- P6/mmm La10Si8O3(10-10)/I4/mmm Ca4P2O(001) stack: r2SCAN+rVV10 shortest nearest-neighbor distance across the interface 2.88 angstrom, interface dipole potential step ΔV 0.61 eV
- Pnma Ru2Si(100)/P6_3mc ZnS(10-10) [4H polytype] stack: r2SCAN+rVV10 shortest nearest-neighbor distance across the interface 2.30 angstrom, interface dipole potential step ΔV -0.33 eV